Computed values

## Ca₂ZrVO₆ (No. 12)
r2SCAN+U results
electron mass in a direction 3° away from the perpendicular to the b–c plane: 0.82 m_0
electron effective mass along b: 1.6 m_0
me* at 3° from c: 1.6 m_0

## Hf₆NiGa₂ (No. 189)
r2SCAN meta-GGA results
Hf 5d partial density of states at the Fermi level per eV per Hf atom: 0.99
Ni 3d partial density of states at the Fermi level per eV per Ni atom: 0.36
Ga 4s partial density of states at the Fermi level per eV per Ga atom: 0.016
Ga 4p partial density of states at the Fermi level per eV per Ga atom: 0.25

## Mg₃Zr₅ (No. 25)
r2SCAN meta-GGA results
lightness in the CIE L*a*b* color space: 82
a*: 1
CIELAB yellow-blue coordinate b*: 2
C* (CIELAB color): 3

## Cs₂PbHg₂Te₄ (No. 12)
r2SCAN+rVV10 results
formation energy: -0.69 eV per atom

## CsPaTe₂Cl (No. 11)
r2SCAN+rVV10 results
main component Vzz of the EFG tensor at Cs: -5.75 ×10²¹ V/m²
cesium electric field gradient (EFG) asymmetry parameter: 0.20
magnitude of CQ(Cs): 0.477 MHz
highest zero-field quadrupole resonance frequency of the Cs nuclei: 0.102 MHz
main component Vzz of the EFG tensor at Cl: 2.59 ×10²¹ V/m²
chlorine electric field gradient (EFG) asymmetry parameter: 0.56

## Na₂Mn₃Cl₈ (No. 12)
r2SCAN+U results
calculated direct gap Eg^dir: 4.34 eV

## CsTmBeSe3 (P21/m)
r2SCAN+rVV10 results
remark: 4f levels left out
calculated energy gap: 2.46 eV

## AlSO2Cl3 (P-1)
r2SCAN+rVV10 results
n-type DOS effective mass: 11 m_0
effective conduction band density of states (300 K): 9.7e+20 per cm³
energy difference between the first and second conduction bands: 0.04 eV
effective hole mass: 6.4 m_0
hole density-of-states effective mass: 7.6 m_0
effective density of states for holes at room temperature: 5.2e+20 per cm³

## AgHgBrF₂ (No. 11)
r2SCAN+rVV10 results
VB1–VB2 splitting: 0.14 eV

## C₈H₁₁Cl₂CuN₂ (No. 2)
r2SCAN+rVV10 results
n-type DOS effective mass: 6.2 m_0
effective conduction band density of states (300 K): 3.9e+20 per cm³
energy difference between the first and second conduction bands: 0.21 eV
effective hole mass: 33 m_0
hole density-of-states effective mass: 17 m_0
effective density of states for holes at room temperature: 1.8e+21 per cm³

## K₃Pd₂H₄ (No. 63)
r2SCAN meta-GGA results
free-carrier plasma frequency: 3.58 eV
Fermi velocity vF (rms): 7.09 ×10⁵ m/s
resistivity–mean free path product (ρλ): 28.3 ×10⁻¹⁶ Ω m²
lowest Drude plasma frequency: 2.28 eV
plasma frequency along the direction where it is highest: 5.17 eV
ρ × λ (best axis): 14.3 ×10⁻¹⁶ Ω m²

## C10H14N2O4S (P-1)
r2SCAN+rVV10 results
n-type DOS effective mass: 6.0 m_0
effective conduction band density of states (300 K): 3.7e+20 per cm³
energy difference between the first and second conduction bands: 0.01 eV
effective hole mass: 22 m_0
hole density-of-states effective mass: 13 m_0
effective density of states for holes at room temperature: 1.2e+21 per cm³